We ran HISS on an N vacancy with added Cl near the interface of SiO2 on GaN(1-100) (0.5 Å into the GaN from interface 1) (remark: one site in one model; includes a wider rearrangement of the stack; the carrier is trapped on other atoms nearby; its depth differs with its charge; not checked against measurements) and found that its Cl binding energy at fixed charge state q = 0 (free-atom reference, positive = bound) is 2.92 eV.
We ran r2SCAN on V_N + Cl near the Al2O3/Al0.25Ga0.75N(0001) interface (1.5 Å deep in Al0.25Ga0.75N, interface 1, Ga-face (0001) Al0.25Ga0.75N/Al2O3) (remark: one site in one model; not checked against measurements) and found that its Cl binding energy at fixed charge state q = 0 (free-atom reference, positive = bound) is 1.40 eV.